Computed values

otherwise clean silicon(001)-2×1 with one arsenic atom in the nearest like top site not bonded to the site, reaction Cl* + H* → HCl(g) (recombinative desorption) at the two atoms of one dimer (Si-Cl and Si-H), surface supercell of 2.36 nm² by HSE06-D3(BJ)//r²SCAN+rVV10 (remark: r2SCAN+rVV10 missed its lab check on barriers; the saddle may be that of another motion) -> E_act 2.71 eV, reverse activation barrier measured from the adsorbed final state 0.05 eV, maximum uphill energy along the full pathway through desorption, from any state to any later one 2.89 eV
otherwise bare Si(001)-(2×1), reaction Si2H5* → SiH(SiH3)* + H* (decomposition of an adsorbed fragment; the group's H moves to a surface Si atom that is two bonds from its site, and its Si atom bonds to a surface Si atom that is two bonds from its site) at the two atoms of one dimer (Si-Si2H5 and Si-H), surface supercell of 2.36 nm² by rev-vdW-DF2//r²SCAN+rVV10 (remark: r2SCAN+rVV10 missed its lab check on barriers; a bare dimer is flat rather than buckled in some state; a lower path may exist; other bonds change too) -> E_act 1.28 eV, reverse barrier 1.62 eV
amorphous Al₂O₃ with a surface OH concentration of 7.2 per nm², reaction O-H* + SiMe3(NMe2) → O-SiMe3* + HNMe2 (first ligand exchange), surface supercell of 1.11 nm² by RPBE//r²SCAN+rVV10 (remark: r2SCAN+rVV10 missed its lab check on barriers; one patch of a glass that a learned potential made; the barrier may be largely the molecule's release from another site; the saddle may be that of another motion) -> activation barrier relative to the adsorbed state 0.30 eV, TS energy vs. separated reactants 0.78 eV, reverse activation barrier measured from the adsorbed final state 1.28 eV, maximum uphill energy along the full pathway through desorption, from any state to any later one 0.88 eV
β-Si3N4(0001) with 6.0 NH2 and 6.0 NH per nm², etch step (*N)2(*NH)Si(NH2) + HI(g) → (*N)2(*NH)SiI + NH3(g) (HI replacing NH2), 1.50 nm² cell by ωB97M-V//r²SCAN+rVV10 with a CCSD(T) cluster correction (remark: r2SCAN+rVV10 missed its lab check on barriers; a higher saddle may lie on the way; the saddle covers only a later part of the step; the saddle may be that of another motion) -> activation energy referenced to the starting configuration of the path 2.02 eV, ETS relative to the separated reactants 0.95 eV
Si(110) surface with all other surface sites capped by H, reaction CH3* + H* → CH4(g) (recombinative desorption) at two bonded surface atoms (Si-CH3 and Ge-H), surface supercell of 1.25 nm² by rev-vdW-DF2//r²SCAN+rVV10 (remark: r2SCAN+rVV10 missed its lab check on barriers; a higher saddle may lie on the way) -> E_act 2.42 eV, reverse activation barrier measured from the adsorbed final state 1.33 eV
methylated amorphous SiO₂ as a model for SiOCH, with 2.8 Si–CH₃ nm⁻² and 1.4 OH nm⁻², reaction ethanedithiol → C2H5S2* + H* (by S-H scission, opening one of the surface's Si-O bonds; ethanedithiol = 1,2-ethanedithiol), supercell area of 1.45 nm² by r²SCAN+rVV10 (remark: this method missed its lab check on barriers; one patch of a glass that a learned potential made; the slab may have a lower form) -> activation energy from the adsorbed state 1.45 eV, apparent activation energy relative to the separated reactants 0.65 eV
hydroxylated monoclinic HfO₂(-111) with 2.3×10¹⁴ cm⁻² terminal and 2.3×10¹⁴ cm⁻² bridging OH groups, reaction O-H* + Si(nPr)Cl3 → O-Si(nPr)Cl2* + HCl (first ligand exchange), surface supercell of 1.31 nm² by rev-vdW-DF2//r²SCAN+rVV10 (remark: r2SCAN+rVV10 missed its lab check on barriers; a lower path may exist) -> reaction barrier referenced to the starting point of the path 0.42 eV, TS energy vs. separated reactants 0.15 eV, reverse barrier from an intermediate 1.75 eV, maximum uphill energy along the full pathway through desorption, from any state to any later one 0.75 eV
bare molybdenum(110), reaction Ta(NtBu)(NMe2)3 → C10H26N4Ta* + H* (by C-H scission; Ta(NtBu)(NMe2)3 = (tert-butylimido)tris(dimethylamido)tantalum), supercell area of 1.12 nm² by RPBE//r²SCAN+rVV10 (remark: r2SCAN+rVV10 missed its lab check on barriers; crowded by its periodic images) -> activation energy from the adsorbed state 0.86 eV, apparent activation energy relative to the separated reactants 0.87 eV